First-principles data

Calculations on the band of the umbrella of CH3 bonded to Si (3 modes per cell) at the reacting site after the step Hf-O-H* + SiMe3(NMe2) → Hf-O-SiMe3* + HNMe2 (earlier: HfCl4 binds at O-H and loses Cl as HCl, then H2O replaces the grafted group's Cl with OH, releasing HCl (three times)) on hydroxylated α-cristobalite SiO<sub>2</sub>(101) (single silanols, 4.9 OH/nm²) (1.6 nm² cell) with r2SCAN+rVV10 (remark: such values missed their lab check in r2SCAN+rVV10; the product may have lower forms) yield a ν̃_harm of the band's lowest-wavenumber component of 1259 cm⁻¹ and a harmonic wave number of the uppermost mode in the band of 1273 cm⁻¹.

With r2SCAN+rVV10, we obtain for the band of the antisymmetric N-H stretch of NH2 bonded to Hf (2 modes per cell) at the reacting site after the step N-Hf(NH2)(NMe2)2* + NH3 → N-Hf(NH2)2(NMe2)* + HNMe2 (earlier: Hf(NMe2)4 binds at N-H and loses NMe2 as HNMe2, then NH3 replaces the grafted group's NMe2 with NH2, releasing HNMe2) on β-Si3N4(0001) with 6.0 NH2 and 6.0 NH per nm² (1.5 nm² cell) (remark: such values missed their lab check in r2SCAN+rVV10; the product may have lower forms) a ν̃_harm of the band's lowest-wavenumber component of 3567 cm⁻¹ and a harmonic wave number of the uppermost mode in the band of 3598 cm⁻¹.

With r2SCAN+rVV10, we obtain for the band of the bend of SiH bonded to three Si (4 modes per cell) beside the reacting site before the step SiH3Cl(g) → SiH3* + Cl* (at two bonded surface atoms (bare Si and bare Si)) on otherwise H-covered Si(110) (1.3 nm² cell) a ν̃_harm of the band's lowest-wavenumber component of 605 cm⁻¹ and a harmonic wave number of the uppermost mode in the band of 642 cm⁻¹.